Computed values

- LaSc2Al3 intermetallic (No. 123), (110) face, 4.9 Å thick film: mBEEF density of states within about 0.2 eV of the Fermi level 0.648 states/eV per atom
- chromium silicide (CrSi2) (No. 70), (010) face, 9.5 Å thick film: DFT-LDA work function 4.99 eV [measured: CrSi2 (P6222): work function = 3.7 eV]
- titanium niobium tungsten nitride (TiNbW4N6) (No. 25), P substituting for N (P_N) (site 1 of 4), 1 in every 12 substituted: PET-OMAD-S (machine-learned potential) substitution energy 2.30 eV
- Ti2AgAl3 intermetallic (No. 156): LAK density of states within about 0.4 eV of the Fermi level 0.588 states/eV per atom
- Ga7Al3 (P-1), Sn substituting for Ga (site 4 of 4), 1 in 28: DFT (PBEsol) (remark: doubtful: the cells may differ in a second way, such as a distortion that only some of them made, so their differences needn't come from the stated change) density of states within about 0.4 eV of the Fermi level 0.366 states/eV per atom
- GaSF, Cd substituting for Ga (Cd_Ga) in a sheet, 1 in every 12 substituted: DFT (r2SCAN) substitution energy 3.12 eV
- ruthenium cobalt silicide (Ru3Co5Si8) (No. 146), neutral missing Co atom (v_Co) (next to 7 Si), 32-atom cell, chemical potentials of the pure elements: SevenNet-0 (machine-learned potential) formation energy 1.23 eV
- SrPt2In2 intermetallic (No. 12), (010) face, 8.8 Å thick film: MACE-MPA-0 (machine-learned potential) surface energy 0.79 J/m²